Calculated properties

Crystal  Space group  Functional  Enthalpy of formation [eV atom⁻¹]
Al5N2As2Sb  R3m  PET-OMAD-S (machine-learned potential)  -0.32
Sc₆Au₄AlIn  No. 139  HSE  -0.74